crystal & space group & system & method & work of adhesion to sapphire(0001) by a learned potential, on a structure that it relaxed and DFT didn't [J/m²] & wetting ratio with sapphire(0001) by a learned potential, on a structure that it relaxed and DFT didn't \\
\hline
intermetallic Hf$_{2}$CuGa$_{3}$ & Cm & partner: sapphire(0001) & a learned potential, on a structure that it relaxed and DFT didn't & 1.88 & 0.45 \\